Simulation summary

At the r²SCAN+rVV10 level, Cs3Zr2Cl9 (space group R-3m) (remark: the magnetic order is undecided) shows a largest atomic magnetic moment of 0.52 μB and a saturation magnetization of 0.03 T.
According to r²SCAN+U, Ba8Co8O23 (space group P6_3/mmc) has a crystallographic density Dx of 6.09 g cm⁻³ and a ΔE vs. competing phases of 0 meV per atom.
At the r²SCAN level, CsMgNpS3 (space group Cmcm) shows a largest atomic magnetic moment of 3.68 μB, a saturation magnetization of 0.26 T and an energy of the lowest non-ferromagnetic order relative to the ferromagnetic state of 3 meV per magnetic atom.
According to r²SCAN+rVV10, HoO(OH) (space group Pmn21) has an E_form of -2.92 eV per atom.
According to r²SCAN, Zr6RuZn2 (space group P-62c) has a magnetic moment per atom of 0.00 Bohr magnetons per atom.
At the r²SCAN linear response level, KMnGaAs2 (space group I-4m2) shows an energy width of the spin-wave dispersion from a linear-response (LR) calculation of 94 meV, a θCW (linear response) of -547 K and a magnon velocity from linear response of 38.7 km/s.
At the r²SCAN+U level, Sr2CoRuO6 (space group C2/m) shows an E_form of -2.12 eV per atom.
At the r²SCAN level, antiperovskite Y3AlC shows a magnetic moment per atom of 0.00 Bohr magnetons per atom.